Simulation summary

Ru (P6_3/mmc, no. 194), Pt_Ru at an edge ⟨a⟩ dislocation with a prismatic glide plane, Burgers vector b = 1/3⟨11-20⟩, dislocation line ∥ [0001], glide plane (1-100), defect spacing along the line 8.5 Å / RPBE on PBEsol geometries (remark: the same calculation in r2SCAN missed its lab check in other metals) / binding energy to the dislocation (positive = attractive) 0.53 eV
MoO2Cl2 adsorbed on Mo(110) with an Cl precoverage of 8.0 nm⁻², surface cell area 1.12 nm² / optB88-vdW//rev-vdW-DF2 (remark: a rough estimate, and no saddle; the path's top lies elsewhere) / energy for the molecule to squeeze through the adlayer, with the gas-phase molecule as zero -0.11 eV
O-deficient orthorhombic Pca2_1 HfO2 with uncompensated vacancies on 1.56% of the O sites, Hf32O63 cell at zero stress, coherent polarization reversal along the Pbcm pathway, O ions moving across the cation planes / r²SCAN+rVV10 / V/N_cation at the transition state 32.09 Å^3 / computed bandgap energy (at the transition state) 2.49 eV
one Fe atom on free-standing monolayer 1H-MoTe2 with one Te vacancy in the upper face, where it lands from above, in a periodic sheet of 62 atoms / HSE06+rVV10 on r²SCAN+rVV10 geometries / absolute HOMO level on the vacuum scale, atom side -5.04 eV / E_LUMO vs. vacuum level on the side with the atom -4.05 eV
hydrogenated amorphous silicon-carbon alloy (a-SiC:H) with 42 at.% H (model composition Si40C44H60), reaction Si-H + NH3 → Si-NH2 + H2 of one molecule with one Si-H bond, at one 1.49 Å bond picked for a low transition state, with the attacked Si bonded to 1 H and 3 C, and the leaving H to 1 Si, with the molecule beside it, before it reacts / r²SCAN+rVV10 (remark: the glass is a bond-switching model) / Bader atomic charge Q of the attacked silicon centre 2.72 e / Bader charge of the leaving hydrogen -0.67 e / QTAIM charge of the molecule's N atom -1.20 e / net atomic charge of the transferred H from Bader analysis 0.40 e
otherwise H-covered Si(110), band of the Si-Si stretch of SiH3 bonded to Si (mixed with the motion of the slab's own bonds; Si-Si stretch of SiH2 bonded to two Si; one mode per cell) at the reacting site after the step Si2H6(g) → Si2H5* + H* (at two bonded surface atoms (bare Si and bare Si)), 1.3 nm² cell / PBEsol (remark: not checked against measurements; the product may have lower forms; less sure, as it couples to atoms that were held; rough, from few k-points) / integrated IR absorption intensity per cell, summed over both in-plane polarisations 6.6 km/mol
Mg in place of one Al atom 2.2 Å below the Al/Ir-terminated IrAl(110) surface / r²SCAN+rVV10 on rescaled rev-vdW-DF2 geometries (remark: the same calculation in rev-vdW-DF2 missed its lab check on pure metals) / energy to replace one aluminum atom with magnesium using the elemental solids as reservoirs 1.11 eV / segregation energy relative to the equivalent site 4.4 Å below the surface (negative if this site is favored) 0.30 eV
Ta (Im-3m, no. 229), manganese replacing tantalum at the pure edge (1/2)⟨111⟩ dislocation, b = 1/2⟨111⟩, line direction ⟨112⟩, slip plane (110), defect spacing of 8.0 Å along the line / r²SCAN on PBEsol geometries (remark: this method missed its lab check) / binding energy to the dislocation (positive = attractive) 0.71 eV
gas-phase ion-pair formation e⁻ + MoCl3(OtBu) → MoCl2(OtBu)⁺ + Cl⁻ + e⁻ / r²SCAN-D4//ωB97X-D3(BJ) (remark: not checked against measurements) / thermochemical threshold E_th(0 K) 7.51 eV
O at an interstitial site in a-InGaZnO4, site relaxing to an O–O peroxide dimer in the 0 charge state, with neighbors Ga at 1.91 Å and In at 2.13 Å on one end, two In at 2.19 and 2.33 Å on the other / HSE06 (relaxed in HSE06) (remark: a learned potential made the glass; not checked against measurements, and a related check on crystals missed; one site in one model; includes a lasting rearrangement of the glass) / (-1/-2) defect level below the bottom of the conduction band 1.35 eV / (0/-2) defect level above the top of the valence band 1.60 eV / (-1/-2) defect level above the top of the valence band 1.28 eV
H_i in a-In-Ga-Zn-O (In:Ga:Zn = 3:1:2), sample #5, 168 atoms / HSE06 (remark: a learned potential made the glass; not checked against measurements; the RPA puts such levels lower in energy; the trap may ionise in a larger cell) / CTL (+1/-1) depth from the CBM, most stable site at each charge -0.81 eV
substitutional Bi on the Ga site in freestanding GaSe monolayer / dielectric-dependent range-separated hybrid r²SCAN (remark: such values missed their lab check) / (0/-1) defect level above the top of the valence band 2.97 eV / (0/-1) defect level below the bottom of the conduction band 0.77 eV / ε(0/-1) vs. vacuum -3.82 eV / (-1/-2) defect level above the top of the valence band 3.64 eV / (-1/-2) defect level below the bottom of the conduction band 0.10 eV / ε(-1/-2) vs. vacuum -3.16 eV
a-SiO2 surface with OH coverage of 4.1 nm⁻², etch step (*O)2Si(OH)2 + H3PO4(g) → (*O)Si(OH)2(OPO(OH)2) + *OH (H3PO4 breaking the Si-O back bond; once the site has reacted with 1 H2O), reacting Si initially has O nearest neighbors at 1.61, 1.63, 1.63 and 1.63 Å and loses its bond to the one at 1.63 Å, 1.45 nm² cell / r²SCAN+rVV10 (remark: not checked against measurements; one patch of a glass that a learned potential made; one site of one small amorphous model; the surface is metastable, as it has a lower form) / reactant adsorption energy (negative if bound) -1.51 eV / energy of reaction (infinitely separated reactants to product) -1.01 eV / reaction energy E_rxn of product formation at the best site located, referenced to infinitely separated reactants -1.17 eV
the gas-phase dissociation BCl3(NH3)⁻ (in loosely held pieces) → BCl3⁻ + NH3 / ωB97M-V//ωB97X-D3(BJ) (remark: not checked against measurements; the ion is at best metastable; a dipole-bound anion wouldn't show in this basis) / energy change on dissociation at 0 K 0.26 eV
the aqueous cleavage of the Si-Si bond of Si(SiH3)(SnH3)(OH)-SiH3 (a cluster model of SiGeSn) by OH⁻, 3 further explicit waters, etchant at 1 mol/L, associative path / r²SCAN-D4/SMD//B3LYP-D4 (remark: this method missed its lab check; the change with temperature is unreliable) / lg(k/s⁻¹) per bond from Eyring theory at 80 °C and c(etchant) = 1 mol/L 4.8
m-HfO2, chromium substitutional on hafnium, most stable geometry for each charge state / HSE06 (remark: the supercell may bias an open shell's anisotropy; not checked against measurements) / hydrostatic strain-induced shift in formation energy for charge state q = -2 at ΔV/V = -1.5%, with E_F at the valence band maximum 88 meV / hydrostatic strain-induced shift in formation energy for charge state q = -2 at ΔV/V = +1.5%, with E_F at the valence band maximum -74 meV / E_form(ε_biax = -2%) − E_form(ε_biax = 0), (001) plane, q = -2, E_F = E_V 375 meV / E_form(ε_biax = +2%) − E_form(ε_biax = 0), (001) plane, q = -2, E_F = E_V -295 meV / formation energy change ΔE_form at the VBM for defect charge -2 (uniaxial stress ∥ [100], -1% strain) 83 meV / formation energy change ΔE_form at the VBM for defect charge -2 (uniaxial stress ∥ [100], +1% strain) -89 meV
amorphous phase of In-Ga-Zn-O with 4:2:3 cation stoichiometry, Zn atom (bonded to 5 O; to 4 O without the defect; 2.48 Å from the defect) at interstitial H (charge +1; as a hydroxyl; nearest metals Zn at 2.5 Å, Zn at 2.5 Å, In at 2.5 Å, Ga at 2.8 Å and Ga at 2.8 Å) / HSE06 on r²SCAN geometries (remark: such values missed their lab check; a learned potential made the glass) / ⁶⁷Zn NMR quadrupolar coupling parameter C_Q 31.0 MHz
YF3 (010) surface, reaction Y(CH3)* + F* + CH4(g) → Y(CH3)2* + HF(g) at a top Y atom (originally bonded to 8 F), 1.66 nm² surface cell / ωB97M-V//r²SCAN+rVV10 (remark: not checked against measurements) / reaction energy for uptake of the ligand 2.95 eV
gaseous WOCl4(OH2)⁻, doublet, anion of: aquatetrachlorooxotungsten / ωB97X-D3(BJ) / zero-point energy 0.916 eV
GaF3(01-12) at its fivefold site, ligand transfer F* + BCl3 → Cl* + BFCl2, which hands Cl to a top Ga atom (originally bonded to 5 F), 2.01 nm² cell / HSE06-D3(BJ)//r²SCAN+rVV10 (remark: not checked against measurements; the ligand ends on another atom) / reaction energy from the separated reactants to the separated products -0.85 eV / desorption energy (E_des) of the gas-phase product 0.02 eV
H2SO4-aided reaction of Si(OH)3-NHSiH3 (SiN cluster model) with liquid water to break the Si-N bond, extra explicit H2O: 3, etchant: 1 mol/L, preassociated, mechanism: associative / ωB97M-V/SMD//B3LYP-D4 (remark: this method missed its lab check; ωB97M-V's Si-N barriers are far below those from measured etch rates) / gas-phase electronic term ΔE‡_gas of the Gibbs energy of activation at 25 °C -123.2 kJ/mol / continuum solvation contribution to the Gibbs energy of activation at 25 °C 84.8 kJ/mol / ΔZPE‡ at 25 °C 8.9 kJ/mol / thermal correction to ΔH‡ at 25 °C (ZPE not included) -3.3 kJ/mol / activation entropy term −TΔS‡ at 25 °C 61.0 kJ/mol
perovskite CdHfO3, stress-free, space group R3c, pseudocubic axes a ≤ b ≤ c, single domain at 0 K and fixed strain / r²SCAN+rVV10 with PBEsol's Born charges and ε∞ (remark: not checked against measurements) / static dielectric constant ε_0 in the a direction 24.4 / static relative permittivity along the b axis 24.4 / static permittivity parallel to the c axis 24.4
Co/Si-terminated CoSi(100) with adsorbed SiF3I / rev-vdW-DF2 (remark: this method missed its lab check) / ΔE_ads (negative for stable adsorption) -0.74 eV / formation energy referenced to gas-phase HF, SiH4, HI and H2 -5.16 eV
CH3NH2(ads) → CH2NH2(ads) + H(ads) on Al-terminated θ-phase CuAl2(001) / rev-vdW-DF2 (remark: not checked against measurements) / energy of reaction with all species adsorbed separately 0.29 eV